tetragonal Al2SbP (space group I-42d, no. 122) by r2SCAN+rVV10 → density 3.52 g/cm³, energy relative to competing phases 36 meV/atom, E_coh 3.90 eV per atom
hexagonal Nb4AlC2 (space group P6_3/mmc, no. 194) by r2SCAN → density 6.98 g/cm³, energy relative to competing phases -5 meV/atom, E_coh 6.97 eV per atom, density of states at the Fermi energy 0.25 per eV per atom
tau4-FeAl3Si2 (space group Pbcn, no. 60) by r2SCAN → electrical resistivity due to phonon scattering at 300 K in the direction of highest conductivity, calculated with r²SCAN 42.83 μΩ·cm
tetragonal In2TeSe4 (space group I4/m, no. 87) by strained cells' levels (r2SCAN, without spin-orbit coupling) → electron DP constant 1.6 eV
Li2ZnSiTe4 (space group I-42m) by HSE06 → calculated band gap 1.82 eV
rhombohedral GdCuO2 (space group R-3m, no. 166) by Meep, on r2SCAN+U with the gap of HSE06 → wire-grid polarizer extinction ratio at 193 nm 20.9 dB, transmittance of the wire-grid polariser at a wavelength of 193 nm 34 %
α-Al4SiC4 by DD-r2SCANH → bandgap difference (lowest direct − fundamental, DD-r2SCANH) 0.72 eV
Ho3ScO6 (space group R-3) by r2SCAN → mean atomic volume 13.8 Å³ per atom
LaMg3Rh (space group P21/m) by anisotropic Eliashberg theory in r2SCAN → anisotropic Eliashberg Tc with the r2SCAN functional (incl. SOC correction, if any) 0.2 K
Pb (space group Fm-3m) by r2SCAN+rVV10 → compression modulus 47 GPa [experimental value: bulk modulus = 46 GPa (fcc, 298 K)]
monoclinic Ca2Pt6Si (space group C2/m, no. 12) by r2SCAN → mean atomic volume 17.6 Å³ per atom
tetragonal In2SbP (space group I-42d, no. 122) by HSE06 → calculated band gap 0.75 eV
ScPdZn (space group Cmcm) by r2SCAN → mean atomic volume 17.1 Å³ per atom
ilmenite-type MnSnO3 by HSE06, on the structure from r2SCAN → HSE06 electronic dielectric constant 4.00
6H-SiC by a calculation of effective masses (r2SCAN on HSE06's structure, without spin-orbit coupling) → electron density-of-states effective mass 1.87 mₑ, hole DOS mass 2.40 mₑ, average effective mass of holes 1.20 mₑ, smallest vertical gap to the next band up among states near the conduction band edge 0.00 eV, smallest principal value of the conduction-band effective mass tensor 0.36 mₑ, heaviest principal electron mass 2.03 mₑ [experimental value: hole mass = 1 m_e (6H, p-type, Hall measurements), electron mass = 0.69 m_e (6H)]
monoclinic SrGaTaO5 (space group C2/c, no. 15) by r2SCAN → mean atomic volume 13.6 Å³ per atom
orthorhombic HfZnAl2 (space group Cmcm, no. 63), (010) slab by r2SCAN → WF 4.13 eV
orthorhombic CeRuC2 (space group Amm2, no. 38) by r2SCAN → density 7.84 g/cm³, energy relative to competing phases 47 meV/atom, E_coh 6.64 eV per atom, density of states at the Fermi energy 0.36 per eV per atom
Ti4Os5Al (space group P4/mmm), (105) surface by r2SCAN → surface formation energy 3.11 J/m2
tetragonal LaPd2Ge2 (space group I4/mmm, no. 139) by r2SCAN → density 8.47 g/cm³, energy relative to competing phases -27 meV/atom, E_coh 4.86 eV per atom, density of states at the Fermi energy 0.52 per eV per atom
BiGaTeO6 (space group P-31c) by HSE06 → magnetic moment 0.00 Bohr magnetons per atom
cubic Li2HgBi (space group Fm-3m, no. 225), (210) slab by r2SCAN+rVV10 → WF 3.83 eV
monoclinic Li5Mg2Ag5 (space group C2/m, no. 12), (010) slab by r2SCAN → WF 3.59 eV
tetragonal Sc3InS6 (space group I4_1/amd, no. 141), temperature: 600, bands: hse06, carriers: electrons, doping: 19 by strained cells' stresses (r2SCAN) → longitudinal elastic modulus (AMSET input) 96 GPa